Calculated properties

Compound, System, Functional, Remark, Result
amorphous In-Zn oxide (In:Zn = 2:1), "In atom (neighbours O at 2.07, 2.07, 2.08, 2.13 and 2.23 Å; nearest metal Zn at 3.25 Å; 2.8 Å from the defect) at interstitial H (charge +1; as a hydroxyl; nearest metals Zn at 2.3 Å, In at 2.6 Å, In at 2.7 Å, In at 2.8 Å and In at 3.0 Å)", HSE06 on r2SCAN geometries, "such values missed their lab check, which had only other elements; a learned potential made the glass; the sign means little, as η is near 1", indium-115 quadrupolar coupling C_Q -203 MHz; EFG tensor asymmetry 0.97
amorphous In-Ga-Zn-O (In:Ga:Zn = 5:1:3), "In atom (bonded to 6 O; to 5 O without the defect; 3.16 Å from the defect) at an O vacancy holding one H (charge -1; as H on metal; the missing O was bonded to 2 In and 2 Zn; nearest metals In at 1.6 Å, In at 2.0 Å, Zn at 2.1 Å, Zn at 3.2 Å and Zn at 3.5 Å)", r2SCAN meta-GGA, "such values missed their lab check, which had only other elements; a learned potential made the glass; metals trap two of the electrons, and in HSE06 such forms are almost never as stable as charge +1; the sign means little, as η is near 1", indium-115 quadrupolar coupling C_Q -325 MHz; EFG tensor asymmetry 0.98
In2O3 (amorphous), "In atom (bonded to 6 O at 2.13 to 2.23 Å) (the higher in coupling of 2 such), defect-free quenched configuration #6", LAK on r2SCAN geometries, "such values missed their lab check, which had only other elements; a learned potential made the glass", indium-115 quadrupolar coupling C_Q 151 MHz
amorphous In-Zn oxide (In:Zn = 5:1), "In atom (bonded to 5 O; 2.38 Å from the defect) at an O vacancy (charge +2; the missing O was bonded to 4 In; nearest metals In at 2.4 Å, In at 2.4 Å, In at 2.6 Å, In at 2.7 Å and In at 3.6 Å)", LAK on r2SCAN geometries, "such values missed their lab check, which had only other elements; a learned potential made the glass; the sign means little, as η is near 1", indium-115 quadrupolar coupling C_Q 240 MHz
amorphous In-Ga-Zn-O (In:Ga:Zn = 3:1:1), "In atom (bonded to 6 O; 3.66 Å from the defect) at an O vacancy with one H 2.9 Å away (charge -1; as H on metal; the missing O was bonded to 2 In, 1 Ga and 1 Zn; the metals nearest to the vacant site are Ga at 1.4 Å, In at 2.0 Å, In at 2.2 Å, Zn at 2.4 Å and Ga at 3.2 Å)", LAK on r2SCAN geometries, "such values missed their lab check, which had only other elements; a learned potential made the glass; the structure isn't a minimum in HSE06; it may ionize in a larger cell; metals trap two of the electrons, and in HSE06 such forms are almost never as stable as charge +1", indium-115 quadrupolar coupling C_Q 255 MHz
amorphous In-Ga-Zn oxide (In:Ga:Zn = 1:4:1), "In atom (bonded to 6 O; 3.82 Å from the defect) at an O vacancy (charge 0; the missing O was bonded to 1 In, 1 Ga and 2 Zn; nearest metals Zn at 1.7 Å, In at 1.7 Å, Zn at 1.8 Å, Ga at 2.4 Å and Ga at 3.6 Å)", HSE06 on r2SCAN geometries, "such values missed their lab check, which had only other elements; a learned potential made the glass", indium-115 quadrupolar coupling C_Q 288 MHz
amorphous In-Ga-Zn-O (In:Ga:Zn = 3:2:1), "In atom (bonded to 6 O at 2.06 to 2.29 Å), defect-free quenched configuration #7", LAK on r2SCAN geometries, "such values missed their lab check, which had only other elements; a learned potential made the glass", indium-115 quadrupolar coupling C_Q -172 MHz
amorphous In-Ga-Zn-O (In:Ga:Zn = 4:1:1), "In atom (bonded to 5 O; to 4 O without the defect; 2.72 Å from the defect) at interstitial H (charge -1; as a hydroxyl; nearest metals In at 2.6 Å, In at 2.7 Å, In at 2.7 Å, In at 2.7 Å and In at 2.7 Å)", r2SCAN meta-GGA, "such values missed their lab check, which had only other elements; a learned potential made the glass; the structure isn't a minimum in HSE06; it may ionize in a larger cell; metals trap two of the electrons, and in HSE06 such forms are almost never as stable as charge +1", indium-115 quadrupolar coupling C_Q -239 MHz; EFG tensor asymmetry 0.52
amorphous In-Ga-Zn oxide (In:Ga:Zn = 2:1:2), "In atom (bonded to 4 O; to 6 O without the defect; 2.84 Å from the defect) at an O vacancy holding one H (charge -1; as H on metal; the missing O was bonded to 2 In and 1 Ga; nearest metals Ga at 1.6 Å, In at 1.6 Å, In at 2.8 Å, Ga at 3.2 Å and Zn at 3.5 Å)", LAK on r2SCAN geometries, "such values missed their lab check, which had only other elements; a learned potential made the glass; it may ionize in a larger cell; metals trap two of the electrons, and in HSE06 such forms are almost never as stable as charge +1", indium-115 quadrupolar coupling C_Q 306 MHz
a-In-Ga-O (cation ratio In:Ga = 2:1), "In atom (bonded to 6 O; 2.38 Å from the defect) at an O vacancy (charge +2; the missing O was bonded to 2 In and 2 Ga; nearest metals Ga at 2.3 Å, Ga at 2.3 Å, In at 2.4 Å, In at 2.4 Å and In at 3.6 Å)", HSE06 on r2SCAN geometries, "such values missed their lab check, which had only other elements; a learned potential made the glass", indium-115 quadrupolar coupling C_Q 197 MHz
a-In-Ga-O (cation ratio In:Ga = 1:2), "In atom (bonded to 5 O at 2.10 to 2.17 Å), defect-free quenched configuration #5", r2SCAN with semicore states, "such values missed their lab check, which had only other elements; a learned potential made the glass", indium-115 quadrupolar coupling C_Q 214 MHz
amorphous In-Ga-Zn oxide (In:Ga:Zn = 2:1:3), "In atom (with a share of the trapped electrons; neighbours O at 2.08, 2.19, 2.25 and 2.64 Å; nearest metal Ga at 2.58 Å; 3.75 Å from the defect) at interstitial H (charge -1; as a hydroxyl; nearest metals Zn at 2.4 Å, Ga at 2.5 Å, Ga at 2.5 Å, Ga at 2.6 Å and Zn at 3.3 Å)", LAK on r2SCAN geometries, "such values missed their lab check, which had only other elements; a learned potential made the glass; metals trap two of the electrons, and in HSE06 such forms are almost never as stable as charge +1; includes a lasting rearrangement of the glass", indium-115 quadrupolar coupling C_Q -482 MHz; EFG tensor asymmetry 0.42